Simulation summary

Q: What does r2SCAN+rVV10 give for regular Zn-O bond near the a-HfO2/a-InGa3Zn2O8 interface (0.3 Å into the amorphous HfO2 from interface 1, total charge 0, reaction: Zn-O + H2 → Zn-H + H-O) (remark: one path at one site in one model; the bonds that change differ from those named; not checked against measurements)?
A: The forward barrier is 0.06 eV.

Q: What does PBEsol give for the Ru_3 cluster on Mo(110) with a 1/2 ML (2×1) O overlayer in threefold hollows (lowest form found, including any reaction with the surface) (remark: the same calculation in r2SCAN+rVV10 missed its lab check; it reacts with the surface, and a lower structure may well be missing)?
A: The binding energy per atom against isolated adatoms (positive if bound) is 0.69 eV, the energy per atom relative to the bulk metal is 1.28 eV and the binding energy per atom against free atoms (positive if bound) is 6.49 eV.

Q: What does LAK on r2SCAN geometries give for an H atom (neighbours Zn at 1.62 Å (which has 3 O), In at 2.17 Å (4 O); nearest O at 2.25 and 2.39 Å) at interstitial H (charge 0; as H on metal; nearest metals Zn at 1.6 Å, In at 2.2 Å, Ga at 2.5 Å, Ga at 3.1 Å and Ga at 3.2 Å) in amorphous indium gallium zinc oxide with an atomic ratio of In:Ga:Zn = 1:3:2 (remark: a learned potential made the glass; the structure isn't a minimum in HSE06; this form is never the stable one in HSE06)?
A: The net s spin on the atom (in its PAW sphere) is 0.061 electrons.

Task: estimate the r2SCAN result for a defect pair of a silicon-for-hafnium substitution and a carbon-for-oxygen substitution in monoclinic hafnium(IV) oxide (in its lowest form at each charge) (remark: not checked against measurements).
Answer: lowest principal value of the elastic dipole (positive if it expands the crystal) (charge +2, Fermi level at the valence band top) -9.2 eV, middle principal value of the elastic dipole (positive if it expands the crystal) (charge +2, Fermi level at the valence band top) -3.4 eV and highest principal value of the elastic dipole (positive if it expands the crystal) (charge +2, Fermi level at the valence band top) 5.1 eV

Task: estimate the rev-vdW-DF2 result for Br atom transfer from adsorbed CH3Br to the Si-terminated Mo3Si(110) surface, leaving CH3* (remark: this method missed its lab check).
Answer: activation barrier from the adsorbed reactant 0.92 eV and energy of the transition state relative to the gas-phase reactant 0.32 eV

Q: What does rev-vdW-DF2//r2SCAN+rVV10 give for AlMe2(OiPr) adsorbed on a free monolayer of MoS2, with one top S in 16 missing (coverage 0.72 per nm², intact) (remark: not checked against measurements; counts from the monomer, though the vapour can be largely dimers)?
A: The adsorption energy (negative if bound) is -0.70 eV.

Task: estimate the rev-vdW-DF2//r2SCAN+rVV10 result for ZnEt2 adsorbed on chlorinated rutile TiO2(110), with 2.6 terminal Cl and 2.6 bridging Cl per nm² (coverage 0.87 per nm², intact) (remark: not checked against measurements; depends on the slab's thickness; at best metastable, as a reacted form is lower in r2SCAN+rVV10).
Answer: adsorption energy (negative if bound) -0.83 eV

Q: What does HSE06//r2SCAN+rVV10 give for a reconstructed, F-bearing fluorinated wurtzite ZnO(10-10) surface with 1.5 HF/nm² adsorbed (1.34 nm² cell) (remark: a rebuilt layer, which a real surface needn't reach)?
A: The highest occupied level of the slab's upper half (relative to vacuum) is -8.34 eV and the lowest unoccupied level of the slab's upper half (relative to vacuum) is -5.05 eV.

Q: What does HSE06 ΔSCF on r2SCAN+rVV10 geometries give for a surface O atom (bonded to H and 2 Zn, and to Mg of the adsorbate; 1.8 Å below the adsorbate-free surface's top heavy atom) beside the adsorbed product of the step O-H* + O-Mg(C5H5)* → (O)2Mg* + CpH (earlier: MgCp2 binds at O-H and loses Cp as CpH) on a-InGaZnO4 (6.9 OH/nm²) (coverage 0.86 per nm²) (remark: its lab check passed, but had no case like this; one small patch, and a learned potential made the glass; the surface is metastable, as it has a lower form; the product may have lower forms)?
A: The core-level O 1s binding energy (from the vacuum level of the adsorbate-free surface, calibrated to one measured line) is 537.18 eV and the core-level O 1s binding-energy shift (relative to the substrate's own line) is 2.65 eV.

Q: What does scalar-relativistic r2SCAN give for the Cr + Tl system (two neutral atoms in free space) (lowest electronic state found, relative to the separate atoms) (remark: not checked against measurements)?
A: The interaction energy (0.7 Å apart) is 770.8 eV, the interaction energy (0.8 Å apart) is 455.2 eV and the interaction energy (0.9 Å apart) is 282.0 eV.

Task: estimate the LAK + Landauer transport result for the (-1 7 -6)/(-2 3 -1) asymmetric tilt grain boundary with a 33.3° misorientation about [111] in fcc Ir (remark: the same calculation in r2SCAN missed its lab check; may not be converged).
Answer: specific resistance 0.764 fΩ m², mean electron reflection probability (incident from the (-1 7 -6) grain) 60.0 %, mean electron reflection probability (incident from the (-2 3 -1) grain) 60.3 % and Landauer conductance per area 0.7873 ×10¹⁵ S/m²

Q: What does PBEsol ΔSCF on HSE06 geometries give for an N atom (bonded to 1 H at 1.02 Å and 3 Si at 1.79 to 1.91 Å; 3.4 Å from the defect's centre; 3.2 Å into the amorphous Si3N4 from the interface at the metal face (0001) of Al0.25Ga0.75N) at an N vacancy (charge 0; spin moment 1 μB; 3.4 Å into the amorphous Si3N4 from the interface at the metal face (0001) of Al0.25Ga0.75N) in a stack of Si3N4 on the polar faces of Al0.25Ga0.75N (remark: atoms' shifts narrowly missed their lab check; one small model of the interface)?
A: The initial-state part of the N 1s shift (relative to the same atom without the defect) is 2.25 eV and the final-state (screening) part of the N 1s shift (relative to the same atom without the defect) is -0.20 eV.

Task: estimate the r2SCAN+rVV10//rev-vdW-DF2 result for CH3C(CH3)CH3* → CH3C(CH2)CH3* + H* on N/Ti-terminated TiN(100) (remark: the same calculation in rev-vdW-DF2 missed its lab check; a much lower path may exist).
Answer: activation barrier from the adsorbed reactant 1.57 eV

Q: What does r2SCAN on HSE06 geometries give for a defect pair of a native oxygen interstitial and an arsenic-for-silicon substitution in alpha-quartz silicon(IV) oxide (charge 0, spin 1/2, about C1 symmetry, nucleus: Si with 4 O at 1.61 Å, 3.25 Å from the atom with the most spin) (remark: the isotropic part lacks core polarization)?
A: The isotropic ²⁹Si hyperfine coupling a is 0.25 MHz and the axial ²⁹Si hyperfine coupling b (A∥ = a + 2b) is -0.41 MHz.

Q: What does ωB97X-D3(BJ) give for gaseous GaBr⁻ (doublet, anion of: gallium monobromide)?
A: The Hirshfeld charge on the Ga atom is -0.49 e, the Hirshfeld charge on the Br atom is -0.51 e, the Hirshfeld spin population on the Ga atom is 0.93 and the Hirshfeld spin population on the Br atom is 0.07.

Q: What does r2SCAN give for an O atom (bonded to 3 In and 1 Zn; 2.53 Å from the defect) at an O vacancy (charge 0; the missing O was bonded to 4 In; nearest metals In at 2.2 Å, In at 2.2 Å, In at 2.4 Å, In at 2.4 Å and In at 3.1 Å) in amorphous indium gallium zinc oxide with an atomic ratio of In:Ga:Zn = 4:2:3 (remark: such values missed their lab check; a learned potential made the glass)?
A: The quadrupole coupling C_Q of ¹⁷O is 5.51 MHz and the field-gradient asymmetry η is 0.49.

Q: What does LDA on PBEsol geometries give for randomly distributed Si vacancies in rhodium monosilicide (RhSi) in Pnma (3.0 per 100 lattice sites, or 6% of the Si sites)?
A: The density of states at the Fermi level is 0.38 states/(eV atom).

Q: What does PBEsol give for the band of the antisymmetric C-H stretch of CH3 bonded to Si (6 modes per cell) at the reacting site after the step Si-H* + SiMe3(NMe2) → Si-SiMe3* + HNMe2 on Si(100)-(2×1) with the dangling bond of each dimer atom saturated by H (1.2 nm² cell) (remark: not checked against measurements; the product may have lower forms)?
A: The infrared intensity (per cell, field normal to the surface) is 8.8 km/mol.

Task: estimate the PBE0-D3(BJ)//ωB97X-D3(BJ) result for the initial complex of WOF4 with Zn(C2H5)2 on the gas-phase ligand-exchange pathway to WO(C2H5)F3 + Zn(C2H5)F (singlet) (remark: not checked against measurements).
Answer: enthalpy at 298 K relative to the separated reactants -23.6 kJ/mol

Q: What does RPBE//rev-vdW-DF2 give for H2 adsorbed on Ru(0001) precovered with 2.0 tmm per nm² (1.02 nm² cell, tmm: trimethylenemethane) (remark: the same calculation in rev-vdW-DF2 missed its lab check on clean surfaces)?
A: The adsorption energy (negative if bound) is -0.19 eV.

Q: What does r2SCAN give for Ni solute in zirconium boride (ZrB2) in P6/mmm (rich limits set by the pure elements or spontaneous vacancies, ignoring other compounds) (remark: not checked against measurements; may not be converged with the cell's size; this route is in doubt)?
A: The equilibrium activation energy of diffusion as an interstitial, from its most stable site (Zr-rich) is 7.04 eV and the equilibrium activation energy of diffusion as an interstitial, from its most stable site (B-rich) is 5.97 eV.

Q: What does r2SCAN give for layer-ordered wurtzite AlN with La on 25% of cation sites, filling one basal plane after the next adjacent one (stress-free, Al36La12N48 cell) (remark: the cell is held, and may deform if free)?
A: The static permittivity perpendicular to c (at fixed strain) is 14.36 and the static permittivity along c (at fixed strain) is 13.92.

Task: estimate the PW6B95-D3(BJ)//ωB97X-D3(BJ) result for the gas-phase formation of MoH(O)Cl2 and SiH3SiH2Cl from MoOCl3 and Si2H6 via ligand exchange (remark: not checked against measurements).
Answer: reaction enthalpy at 298 K 5.9 kJ/mol

Q: What does LAK on r2SCAN geometries give for an In atom (bonded to 6 O; 2.90 Å from the defect) at interstitial H (charge +1; as a hydroxyl; nearest metals Zn at 2.4 Å, In at 2.7 Å, In at 2.9 Å, In at 2.9 Å and In at 2.9 Å) in amorphous indium gallium zinc oxide with an atomic ratio of In:Ga:Zn = 5:1:3 (remark: such values missed their lab check, which had only other elements; a learned potential made the glass; includes a lasting rearrangement of the glass)?
A: The quadrupole coupling C_Q of ¹¹⁵In is -182 MHz.